| formula | system | method | remark | quadrupole coupling C_Q of ¹⁷O [MHz] |
|---|---|---|---|---|
| melt-quenched amorphous InGaZnO4 (quench rate 3 K/ps) | O atom (bonded to 1 In and 3 Zn; 3.53 Å from the defect) at an O vacancy (charge +2; the missing O was bonded to 2 In, 1 Ga and 1 Zn; nearest metals In at 2.0 Å, Zn at 2.1 Å, Ga at 2.3 Å, In at 2.8 Å and In at 2.8 Å) | LAK on r2SCAN geometries | such values missed their lab check; a learned potential made the glass; includes a lasting rearrangement of the glass | -2.56 |